First-principles data

[rev-vdW-DF2] the reaction Ti(cyclo[CCHCHCHCHCH])(C6H6)* → Ti(C6H6)* + cyclo[CCHCHCHCHCH]* on Si/Ti-terminated C54-TiSi2(131) (axes a < b < c) (remark: this method missed its lab check): activation barrier relative to the adsorbed reactant = 0.76 eV
[r2SCAN+rVV10//rev-vdW-DF2] the reaction SiH2I2* → SiHI2* + H* on Ni/Si-terminated NiSi(111) precovered with 1.9 Me-amd per nm², 1.54 nm² cell, Me-amd: N,N'-dimethylacetamidinate (remark: the same calculation in rev-vdW-DF2 missed its lab check on clean surfaces' barriers; a pose with a barely broken bond is lower; an adsorbed state may be short-lived; it may split as it lands; the layer rearranges into a higher form than its reference, and a lower one may exist; the search may have missed a lower arrangement of the layer; getting through the layer probably has a higher barrier; only an estimate, as no saddle converged): activation barrier relative to the adsorbed reactant = 0.07 eV
[RPBE//rev-vdW-DF2] the reaction cyclo[C(CH2O)CHCHCHCH]* → cyclo[C(CH2)CHCHCHCH]* + O* on Ir(100) (remark: the barrier may be too low, as DFT didn't follow the whole path): activation barrier relative to the adsorbed reactant = 0.78 eV
[rev-vdW-DF2] MoBr4(ads) → MoBr3(ads) + Br(ads) on MoSi2(112) (tetragonal, Si termination, Cl precoverage 8.1 nm⁻²), surface cell area 1.24 nm² (remark: this method missed its lab check on clean surfaces' barriers; the surface itself rearranges; the layer has a lower arrangement that the search missed; the saddle has no imaginary mode on a rigid slab; the layer rearranges into a higher form than its reference, and a lower one may exist; may include a further rebuilding of the surface): activation barrier relative to the adsorbed reactant = 1.17 eV
[optB88-vdW//rev-vdW-DF2] the reaction Si3H8* → SiH3SiH2SiH2* + H* on Si-terminated Mo3Si(110) precovered with 3.7 PF3 per nm², 1.35 nm² cell (remark: the same calculation in rev-vdW-DF2 missed its lab check on clean surfaces' barriers; the layer rearranges into a higher form than its reference, and a lower one may exist): activation barrier relative to the adsorbed reactant = 0.12 eV, reverse Ea relative to isolated adsorbed products = 0.25 eV, transition-state energy referenced to the vapour-phase reactant = -1.19 eV, TS energy shift, covered minus clean surface, gas-referenced = 0.60 eV
[RPBE//rev-vdW-DF2] CH3CH2I* → C2H5* + I* on Ru(0001) precovered with 2.9 CH2CHCH2/nm², surface cell area 1.02 nm² (remark: the program warned about an electronic state; the reactant is unbound in this method, so this means little): activation barrier relative to the adsorbed reactant = 0.32 eV
[RPBE//rev-vdW-DF2] the reaction Hf(NH3)F2* → HfF2* + NH3* on Hf/N-terminated HfN(100): activation barrier relative to the adsorbed reactant = 0.95 eV
[r2SCAN+rVV10//rev-vdW-DF2] reaction Hf(N(CH3)2)2(Cp)* → Hf(N(CH3)2)2* + (Cp)* on Si-terminated HfSi(210) (axes b < c < a) (remark: the same calculation in rev-vdW-DF2 missed its lab check; DFT didn't follow the whole path): activation barrier relative to the adsorbed reactant = 1.60 eV